Simulation summary

| Compound | Space group | System | Method | Result |
|---|---|---|---|---|
| lithium orthoniobate | I4/mmm, No. 139 | - | r²SCAN+D3(BJ)-ATM | calculated direct gap E_g,dir 1.662 eV |
| Al6P5As | P3m1, No. 156 | at 0.5 GPa | GGA-PBEsol | atomic volume 20.8 Å³ per atom |
| ordered RbKAgAs0.5P0.5 | Pm, No. 6 | - | PET-MAD-S 1.6 (machine-learned potential) | atomic volume 30.5 Å³ per atom |
| ScTlSe2 (scandium thallium selenide) | P6_3/mmc, No. 194 | - | GGA-PBEsol | c13 32.55 GPa; c33 96.26 GPa; c44 29.23 GPa; Poisson's ratio from the Hill-averaged bulk and shear moduli 0.263; longitudinal sound speed in the polycrystalline material 3.569 km/s; transverse elastic wave velocity in the polycrystal 2.023 km/s |
| Gd3GaO6 (gadolinium gallium oxide) | R3, No. 146 | - | r²SCAN | longitudinal sound speed in the polycrystalline material 5.316 km/s; transverse elastic wave velocity in the polycrystal 2.699 km/s; Debye temperature derived from elastic moduli 377.9 K |
| T′-phase lanthanum cuprate | - | -2.25% biaxial strain in the (100) plane, other dimensions held | HSE | calculated energy band gap 0.00 eV |
| Ga2AlBP4 | R3m | - | r²SCAN | density 3.435 g/cc; mean distance to the closest neighbouring atom 2.212 angstrom; lattice parameter a 3.709 angstrom; lattice parameter c 36.65 angstrom; average P-site bond length (first coordination sphere) 2.274 angstrom |
| LaMo2Ge2C | P4/mmm | - | LDA (VWN) | DOS within ~0.2 eV of E_F 0.556 states/eV per atom |
| InGaTe (indium gallium telluride) | P3m1, No. 156 | +1% uniaxial strain along [0001] | r²SCAN | DOS within ~0.2 eV of E_F 0.309 states/eV per atom; Fermi velocity averaged over the Fermi surface 8.321 10⁵ m/s; strain energy E_s 0.326 meV/atom; uniaxial normal stress (compression negative) 0.319 GPa |
| intermetallic MgRh2Al | P4/mmm, No. 123 | - | GGA-PBEsol | c13 112.2 GPa; c33 292.9 GPa; c44 103.1 GPa; Poisson's ratio from the Hill-averaged bulk and shear moduli 0.261; longitudinal sound speed in the polycrystalline material 6.236 km/s; transverse elastic wave velocity in the polycrystal 3.547 km/s |
| Ba3PtAu2P3 (barium platinum gold phosphide) | R32, No. 155 | - | GGA-PBEsol | c33 110.1 GPa; c44 30.92 GPa; Poisson's ratio from the Hill-averaged bulk and shear moduli 0.284; longitudinal sound speed in the polycrystalline material 3.845 km/s; transverse elastic wave velocity in the polycrystal 2.113 km/s; Debye temperature derived from elastic moduli 241.8 K |
| Rb2AuI (rubidium gold iodide) | R-3m, No. 166 | - | revM11 | calculated energy band gap 7.39 eV |
| CdZn3Se3Te | P3m1 | +0.75% uniaxial strain along [11-20] | WC | strain energy E_s 0.157 meV/atom; uniaxial normal stress (compression negative) 0.324 GPa |
| Rb2LiIrI6 | P-3m1 | - | GGA-PBEsol | atomic volume 37.4 Å³ per atom |
| intermetallic Mg2Y3Sn | P-3m1, No. 164 | - | PET-OMAD-S (machine-learned potential) | c44 22.02 GPa; Poisson's ratio from the Hill-averaged bulk and shear moduli 0.287; longitudinal sound speed in the polycrystalline material 4.158 km/s; transverse elastic wave velocity in the polycrystal 2.272 km/s; Debye temperature derived from elastic moduli 255.6 K |
| sodium cyanide | Pnma, No. 62 | - | HSE | atomic volume 26.8 Å³ per atom |